Calculated properties

When Al2 As1 Ga4 Sb5 in C222 is calculated with PBEsol, the density of states within about 0.4 eV of the Fermi energy is 0.389 states/eV per atom and the highest Γ-point phonon frequency of the simulation cell is 266.2 cm^-1.
We ran r²SCAN on Co3 Pt1 Ru2 V2 in Fmmm and found that its density of states within about 0.4 eV of the Fermi energy is 0.837 states/eV per atom, its highest Γ-point phonon frequency of the simulation cell is 294.4 cm^-1 and its ΔE_mix vs. P4/mmm VRuPt2 and P4/mmm VRuCo2 is 12.16 meV/atom.
When Pt2 Se8 Sn1 Ti1 in P2/m is calculated with LDA, the density of states within about 0.4 eV of the Fermi energy is 0.296 states/eV per atom.
We ran BEEF-vdW on P1 Sb1 Si2 Ta1 V1 in P4mm and found that its density of states within about 0.4 eV of the Fermi energy is 0.326 states/eV per atom and its ΔE_mix vs. P4mm TaVSi2Sb2 and P4mm TaVSi2P2 is 99.08 meV/atom.